First-principles data

compound	symmetry	system	method	average electron effective mass [mₑ]
CdBiO2Cl	P2_1/m	under uniaxial strain of -1% in the [001] direction	PBE+D3	0.66